Q: What does r2SCAN-D4//ωB97X-D3(BJ) give for the product complex of the gas-phase silylation Ir(acac)3 + SiH4 → Ir(SiH3)(acac)2 + Hacac (singlet; Hacac: acetylacetone (enol), acac: acetylacetonate) (remark: not checked against measurements)?
A: The enthalpy change from the free reactants at 298 K is -11.2 kJ/mol.